{"compound": "Au2GeSb", "space_group": "Pmmn", "method": "HSE06", "density of states within about 0.2 eV of the Fermi level [states/eV per atom]": 0.346}
{"compound": "(110) SrRhAuGa2 surface", "space_group": "#129", "system": "film thickness 8.7 Å", "method": "HSE06", "calculated band gap [eV]": 0.00}